DFT results

[PBEsol+DMFT at 600 K with a fixed double counting, paramagnetic] VCo2Pt in R-3m, double counting: fixed, kelvin: 600: paramagnet's gap by DMFT = 0.0 eV, mass enhancement by DMFT = 1.64, electronic heat capacity coefficient γ by DMFT, per formula unit = 16.6 mJ/(mol K²), paramagnet's largest lasting local moment along one axis by DMFT = 0.40 μB, largest instantaneous local moment along one axis by DMFT = 1.93 μB
[r²SCAN+DMFT at 600 K with a fixed double counting, paramagnetic] Y2RuGe2 in C2/m: paramagnet's gap by DMFT = 0.0 eV, mass enhancement by DMFT = 1.04, electronic heat capacity coefficient γ by DMFT, per formula unit = 7.3 mJ/(mol K²), instantaneous local moment by DMFT = 1.479 μB, lasting local moment by DMFT = 0.06 μB
[r²SCAN+DMFT at 600 K with a fixed double counting, paramagnetic] TiNb5C4 in C2/m: paramagnet's gap by DMFT = 0.0 eV, mass enhancement by DMFT = 1.09, electronic heat capacity coefficient γ by DMFT, per formula unit = 10.7 mJ/(mol K²), instantaneous local moment by DMFT = 1.683 μB, lasting local moment by DMFT = 0.10 μB
[PBEsol+DMFT at 600 K, paramagnetic] RuNbO4 in C2/m, double counting: following, bands: pbesol, kelvin: 600: paramagnet's gap by DMFT = 0.0 eV, mass enhancement by DMFT = 2.32, electronic heat capacity coefficient γ by DMFT, per formula unit = 26.8 mJ/(mol K²), lasting local moment by DMFT = 0.68 μB, instantaneous local moment by DMFT = 1.398 μB
[PBEsol+DMFT at 600 K with a fixed double counting, paramagnetic] monoclinic NiCo2Se4: paramagnet's gap by DMFT = 0.0 eV, mass enhancement by DMFT = 1.49, electronic heat capacity coefficient γ by DMFT, per formula unit = 16.1 mJ/(mol K²), largest instantaneous local moment along one axis by DMFT = 1.37 μB, paramagnet's largest lasting local moment along one axis by DMFT = 0.28 μB
[r²SCAN+DMFT at 600 K with a fixed double counting, paramagnetic] Ti2TcFe in Fm-3m: paramagnet's gap by DMFT = 0.0 eV, mass enhancement by DMFT = 1.22, electronic heat capacity coefficient γ by DMFT, per formula unit = 10.6 mJ/(mol K²), instantaneous local moment by DMFT = 1.664 μB, lasting local moment by DMFT = 0.21 μB
[r²SCAN+DMFT at 600 K with a fixed double counting, paramagnetic] TiNiCu in I4mm: paramagnet's gap by DMFT = 0.0 eV, mass enhancement by DMFT = 1.15, instantaneous local moment by DMFT = 1.592 μB, lasting local moment by DMFT = 0.09 μB
[PBEsol+DMFT at 600 K with a fixed double counting, paramagnetic] Mn3Al2B2 in Cmmm: paramagnet's gap by DMFT = 0.0 eV, largest instantaneous local moment along one axis by DMFT = 2.70 μB, paramagnet's largest lasting local moment along one axis by DMFT = 2.16 μB
[r²SCAN+DMFT at 600 K with a fixed double counting, paramagnetic] Y2Ru in I4/mcm: paramagnet's gap by DMFT = 0.0 eV, mass enhancement by DMFT = 1.02, instantaneous local moment by DMFT = 1.421 μB
[r²SCAN+DMFT at 600 K with a fixed double counting, paramagnetic] Y4Ni3Zn in Pmm2: paramagnet's gap by DMFT = 0.0 eV, mass enhancement by DMFT = 1.05, electronic heat capacity coefficient γ by DMFT, per formula unit = 12.7 mJ/(mol K²), largest instantaneous local moment along one axis by DMFT = 0.97 μB, paramagnet's largest lasting local moment along one axis by DMFT = 0.04 μB
[PBEsol+DMFT at 600 K, paramagnetic] Sr2CuNiN2 in P21/m, double counting: following, bands: pbesol, kelvin: 600: paramagnet's gap by DMFT = 0.0 eV, mass enhancement by DMFT = 1.42, electronic heat capacity coefficient γ by DMFT, per formula unit = 10.0 mJ/(mol K²), lasting local moment by DMFT = 0.22 μB, instantaneous local moment by DMFT = 1.013 μB
[PBEsol+DMFT at 600 K with a fixed double counting, paramagnetic] TaVAl in Imma: paramagnet's gap by DMFT = 0.0 eV, mass enhancement by DMFT = 1.10, electronic heat capacity coefficient γ by DMFT, per formula unit = 6.6 mJ/(mol K²), largest instantaneous local moment along one axis by DMFT = 1.87 μB, paramagnet's largest lasting local moment along one axis by DMFT = 0.20 μB
[r²SCAN+DMFT at 600 K with a fixed double counting, paramagnetic] half-Heusler MgNiSb: paramagnet's gap by DMFT = 0.0 eV, mass enhancement by DMFT = 1.22, electronic heat capacity coefficient γ by DMFT, per formula unit = 4.2 mJ/(mol K²), instantaneous local moment by DMFT = 0.894 μB, lasting local moment by DMFT = 0.06 μB
[r²SCAN+DMFT at 600 K, paramagnetic] MnZn2Ga in P4/mmm, double counting: following, bands: r2scan, kelvin: 600: paramagnet's gap by DMFT = 0.0 eV, paramagnet's largest lasting local moment along one axis by DMFT = 3.02 μB, largest instantaneous local moment along one axis by DMFT = 3.32 μB
[r²SCAN+DMFT at 600 K with a fixed double counting, paramagnetic] Hf4Fe4Ge7 in I4/mmm, double counting: fixed, kelvin: 600: paramagnet's gap by DMFT = 0.0 eV, paramagnet's largest lasting local moment along one axis by DMFT = 0.76 μB, largest instantaneous local moment along one axis by DMFT = 1.88 μB
[PBEsol+DMFT at 600 K with a fixed double counting, paramagnetic] φ-Mn3Al10: paramagnet's gap by DMFT = 0.0 eV, mass enhancement by DMFT = 2.25, electronic heat capacity coefficient γ by DMFT, per formula unit = 73.1 mJ/(mol K²), largest instantaneous local moment along one axis by DMFT = 2.19 μB, paramagnet's largest lasting local moment along one axis by DMFT = 1.09 μB